monoclinic K2Ge2H4ICl (Pm, No. 6) / DFT-PBEsol / CBM effective mass: 0.37 m_0